DFT results

Task: estimate the LAK on r²SCAN geometries result for InAs (F-43m) with Te replacing 3.7% of the As atoms (6.6×10²⁰ cm⁻³) (periodically repeated neutral impurity, at the pure host's r2SCAN+rVV10 lattice constants, SOC not included) (remark: the same calculation in HSE06 missed its lab check).
Answer: computed change in the gap between the host-like VBM and CBM on doping 0.032 eV

Q: What does HSE06 ΔSCF on r²SCAN geometries give for a Zn atom (neighbours O at 1.87, 1.88, 2.07 and 2.21 Å; nearest metal Zn at 2.88 Å; 2.3 Å from the defect) at an O vacancy (charge +2; the missing O was bonded to 1 Ga and 3 Zn; nearest metals Zn at 1.8 Å, Zn at 2.3 Å, Zn at 2.3 Å, Ga at 2.3 Å and Ga at 3.2 Å) in amorphous In-Ga-Zn-O (In:Ga:Zn = 1:1:4) (remark: not checked against measurements; a learned potential made the glass; includes a lasting rearrangement of the glass; without the cell's charged background, about 0.2 eV higher per unit of positive charge)?
A: The Zn 2p binding energy relative to the average for zinc in the defect-free film is -0.16 eV.

Q: What does scalar-relativistic Hartree-Fock give for the isolated neutral Ge–La diatomic system (lowest potential curve found, separated-atom asymptote set to zero) (remark: not checked against measurements)?
A: The interaction potential at an internuclear distance of 0.7 Å is 854.6 eV, the interaction potential at an internuclear distance of 0.8 Å is 517.1 eV, the interaction potential at an internuclear distance of 0.9 Å is 320.5 eV, the interaction potential at an internuclear distance of 1 Å is 207.9 eV, the interaction potential at an internuclear distance of 1.1 Å is 139.9 eV and the interaction potential at an internuclear distance of 1.2 Å is 95.75 eV.

Q: What does DFT-LDA give for cation-deficient rocksalt GaN with 12.5% Zr and 4.17% compensating vacancies on the cation sublattice (fully relaxed Ga<sub>40</sub>Zr<sub>6</sub>N<sub>48</sub> supercell, one special quasi-random structure) (remark: not checked against measurements)?
A: The cell parameter a is 4.250 angstrom.

Q: What does transition-state theory on r²SCAN+rVV10 give for the reaction N-H* + Hf(OiPr)4 → N-Hf(OiPr)3* + iPrOH (Hf(OiPr)4 = tetraisopropoxohafnium) at a full inhibitor layer of acetylacetone (enol) (bound by Hacac + NH2* → C5H7O2* + NH3; 3.4 per nm²) on a-Si<sub>3</sub>N<sub>4</sub> with an areal density of 4.3 per nm² for NH<sub>2</sub> and 4.3 per nm² for NH (cell footprint 1.16 nm², gas pressure set to 10 Pa) (remark: not checked against measurements; crowded by its periodic images; from a constrained structure, not a true saddle; its edge-sharing tetrahedra may be unusually reactive; one patch of a glass that a learned potential made; the final products' energy is unknown; the slab has a lower form; with estimated vibrations)?
A: The log10 of the site-normalised net rate (s⁻¹) at 150 °C, parallel reactions not considered is -53.7, the log10 of the site-normalised net rate (s⁻¹) at 250 °C, parallel reactions not considered is -44.6 and the log10 of the site-normalised net rate (s⁻¹) at 350 °C, parallel reactions not considered is -38.4.

Q: What does ωB97M-V/C-PCM//B3LYP-D4 give for HF-mediated Si–N bond breaking with H<sub>3</sub>O⁺ participation in the Si(NH<sub>2</sub>)<sub>3</sub>-NHSi(NH<sub>2</sub>)<sub>3</sub> cluster model of SiN_x in aqueous media (3 more waters included explicitly, 1 mol dm⁻³ etchant with its components already associated, proceeds associatively, not by the lowest path found) (remark: this method missed its lab check; ωB97M-V's Si-N barriers are far below those from measured etch rates)?
A: The ΔG‡ at 25 °C (maximum rise in G from the reactants or any prior minimum) is 69.8 kJ mol⁻¹.

Q: What does a collision-limit estimate on PBE0-D3(BJ) give for the gas-phase reaction WCl(NMe2)5 → W(NMe2)5 + Cl (remark: not checked against measurements; the functionals disagree widely)?
A: The upper bound on log10(k∞/s⁻¹) at 200 °C is -20.7, the upper bound on log10(k∞/s⁻¹) at 300 °C is -14.1 and the upper bound on log10(k∞/s⁻¹) at 400 °C is -9.5.

Task: estimate the rev-vdW-DF2 result for the surface step cyclo[CH(SiI<sub>2</sub>)CHCHCHCH]* → (Cp)* + SiI<sub>2</sub>* on the Ru/Si-terminated CsCl-type RuSi(110) surface (remark: this method missed its lab check).
Answer: forward barrier E<sub>a</sub>,fwd, referenced to the adsorbed reactant 0.90 eV